First-principles data

Formula, Case, Theory, Remark, ΔE_rxn (electronic) [eV], Gibbs free energy change at 200 °C for gaseous reactants and products each at 1 bar [eV], Gibbs free energy change at 300 °C for gaseous reactants and products each at 1 bar [eV], Gibbs free energy change at 400 °C for gaseous reactants and products each at 1 bar [eV]
reaction TiCpCl3(g) + 7 SiH3Cl(g) → TiSi2(s) + 5 SiCl2(g) + 5/2 C2H2(g) + 21/2 H2(g), -, RPBE//rev-vdW-DF2, "this method missed its lab check, putting depositions too far uphill", 12.04, 4.97, 3.67, 2.36
reaction Cu(hfac)(cod)(g) + 7/6 [AlH(CH3)2]3(g) → CuAl2(s) + Al(hfac)(CH3)2(g) + 1/2 Al(CH3)3(g) + cod(g) + 7/2 CH4(g), "cod: 1,5-cyclooctadiene, hfac: hexafluoroacetylacetonate", optB88-vdW//rev-vdW-DF2, "this method missed its lab check, putting depositions too far uphill", -2.86, -4.93, -5.38, -5.82
reaction Ru(EtCp)2(g) + 31/2 O2(g) → Ru(s) + 14 CO2(g) + 6 H2(g) + 3 H2O(g), -, optB88-vdW//rev-vdW-DF2, "this method missed its lab check, putting depositions too far uphill", -61.84, -66.11, -66.85, -67.62
"deposition of solid W from gaseous W(CH3)6 and CH3OH by W(CH3)6 + 3 CH3OH → W + 3 HCHO + 6 CH4, with all other species gaseous", -, rev-vdW-DF2, "this method missed its lab check, putting depositions too far uphill", -3.75, -7.16, -7.79, -8.40
reaction Cu(P(CH3)3)Cp(g) + 1/2 Al(C2H5)3(g) → Cu(s) + 1/2 Al(C2H5)2Cp(g) + 1/2 CpH(g) + P(CH3)3(g) + 1/2 C2H4(g), -, rev-vdW-DF2, "this method missed its lab check, putting depositions too far uphill", -0.07, -0.73, -0.85, -0.97
reaction Co(acac)2(g) + 16 N2O(g) → Co(s) + 10 CO2(g) + 7 H2(g) + 16 N2(g), acac: acetylacetonate, RPBE//rev-vdW-DF2, "this method missed its lab check, putting depositions too far uphill", -36.95, -49.51, -51.69, -53.92
the reaction MoO2Cl2(g) + 4 CH3OH(g) → Mo(s) + 4 CO(g) + 5 H2(g) + 2 HCl(g) + 2 H2O(g), -, r²SCAN+rVV10//rev-vdW-DF2, "this method missed its lab check, putting depositions too far uphill", 7.49, 1.21, 0.19, -0.83
reaction 54/5 CuAl(s) + Al(CH3CH(CH2)CH3)3(g) → 6/5 Cu9Al4(s) + 7/4 Al4C3(s) + 27/4 CH4(g), -, optB88-vdW//rev-vdW-DF2, "this method missed its lab check, putting depositions too far uphill", -3.90, -7.84, -8.53, -9.22
reaction MoO2Br2(g) + 3 SiCl4(g) + 8 H2(g) → MoSi2(s) + SiBr2(g) + 12 HCl(g) + 2 H2O(g), -, RPBE//rev-vdW-DF2, "this method missed its lab check, putting depositions too far uphill", 7.59, 5.32, 4.78, 4.24
the reaction Rh(acac)(cod)(g) + 1/2 CH3OH(g) → Rh(s) + cod(g) + Hacac(g) + 1/2 HCHO(g), "Hacac: acetylacetone (enol), acac: acetylacetonate, cod: 1,5-cyclooctadiene", optB88-vdW//rev-vdW-DF2, "this method missed its lab check, putting depositions too far uphill", 0.57, -0.45, -0.65, -0.84
the reaction NiCp2(g) + 10 O2(g) → Ni(s) + 10 CO2(g) + 5 H2(g), -, optB88-vdW//rev-vdW-DF2, "this method missed its lab check, putting depositions too far uphill", -41.85, -44.28, -44.67, -45.09
the reaction [CoCl2]2(g) + 8 SiHCl3(g) → Co2Si(s) + 7 SiCl4(g) + 4 H2(g), -, optB88-vdW//rev-vdW-DF2, "this method missed its lab check, putting depositions too far uphill", -5.21, -5.34, -5.33, -5.33
reaction Cu(hfac)(cod)(g) + 2/3 [AlH(CH3)2]3(g) → CuAl(s) + Al(hfac)(CH3)2(g) + cod(g) + 2 CH4(g), "cod: 1,5-cyclooctadiene, hfac: hexafluoroacetylacetonate", RPBE//rev-vdW-DF2, "this method missed its lab check, putting depositions too far uphill", -3.18, -4.46, -4.74, -5.01
reaction Ti(CH3)2Cp2(g) + SiCl4(g) → TiSi(s) + 6 C2H2(g) + 4 HCl(g), -, optB88-vdW//rev-vdW-DF2, "this method missed its lab check, putting depositions too far uphill", 16.97, 10.09, 8.84, 7.58
reaction Co(CO)3(NO)(g) + 2 SiH3N(CH3)2(g) → CoSi2(s) + HN(CH3)2(g) + HCN(g) + 4 CO(g) + 7/2 H2(g) + NH3(g), -, rev-vdW-DF2, "this method missed its lab check, putting depositions too far uphill", 2.47, -2.69, -3.65, -4.61
reaction 2 Ni(acac)2(g) + 7 Al(CH3)3(g) + 13/2 H2(g) → Ni2Al3(s) + 4 Al(acac)(CH3)2(g) + 13 CH4(g), acac: acetylacetonate, optB88-vdW//rev-vdW-DF2, "this method missed its lab check, putting depositions too far uphill", -20.32, -18.58, -18.45, -18.29
reaction Ni(s) + Zn(C2H5)2(g) → NiZn(s) + 3/2 C(s) + 5/2 CH4(g), -, rev-vdW-DF2, "this method missed its lab check, putting depositions too far uphill", -2.79, -3.54, -3.67, -3.81
the reaction Zr(CH3O)(MeCp)2(CH3)(g) + 2 [Al(N(CH3)2)3]2(g) → ZrAl3(s) + Al(MeCp)(g) + 7/6 cyclo[C(CH2)CHCHCHCH](g) + 12 CH3NCH2(g) + CO(g) + 9 H2(g), -, r²SCAN+rVV10//rev-vdW-DF2, "this method missed its lab check, putting depositions too far uphill", 30.11, 11.73, 8.53, 5.33
reaction Ir(hfac)(CO)2(g) + 5 NH3(g) → Ir(s) + 2 CO2(g) + 5 HCN(g) + 5/2 H2(g) + 6 HF(g), hfac: hexafluoroacetylacetonate, optB88-vdW//rev-vdW-DF2, "this method missed its lab check, putting depositions too far uphill", 5.62, -2.14, -3.52, -4.91
reaction 2 Ni(Me-amd)2(g) + SiH3CH3(g) → Ni2Si(s) + 4 CH3NC(CH3)NCH2(g) + 7/2 H2(g) + CH3(g), "Me-amd: N,N'-dimethylacetamidinate", r²SCAN+rVV10//rev-vdW-DF2, "this method missed its lab check, putting depositions too far uphill", 4.59, 0.13, -0.63, -1.40
the reaction WOCl4(g) + 3 SiH3N(CH3)2(g) → WSi2(s) + SiCl4(g) + 2 CH3NCH2(g) + HCN(g) + CO(g) + 8 H2(g), -, r²SCAN+rVV10//rev-vdW-DF2, "this method missed its lab check, putting depositions too far uphill", 4.61, -1.77, -2.86, -3.96
reaction Ni(iPr-dad)2(g) + 2 SiH3CH3(g) → NiSi2(s) + 2 iPr-dad(g) + C2H2(g) + 5 H2(g), "iPr-dad: 1,4-diisopropyl-1,4-diazabutadiene", rev-vdW-DF2, "this method missed its lab check, putting depositions too far uphill", 3.41, -0.37, -1.03, -1.71
the reaction 13 Al(C2H5)3(g) + 5 Ni(CH2CHCH2)2(g) → Ni5Al3(s) + 10 Al(CH2CHCH2)(C2H5)2(g) + 19/2 C2H4(g) + 19/2 C2H6(g), -, rev-vdW-DF2, "this method missed its lab check, putting depositions too far uphill", -7.71, -14.02, -15.30, -16.52
reaction Sc(Me-amd)Cp2(g) + SiH4(g) → ScSi(s) + 5/2 CpH(g) + 3/2 HCN(g) + 13/4 H2(g) + 1/4 N2(g), "Me-amd: N,N'-dimethylacetamidinate", optB88-vdW//rev-vdW-DF2, "this method missed its lab check, putting depositions too far uphill", 5.98, 1.82, 1.07, 0.34
reaction 3 MoBr4(g) + SiHCl3(g) + 11/2 H2(g) → Mo3Si(s) + 3/2 Br2(g) + 9 HBr(g) + 3 HCl(g), -, r²SCAN+rVV10//rev-vdW-DF2, "this method missed its lab check, putting depositions too far uphill", 6.24, 3.77, 3.28, 2.81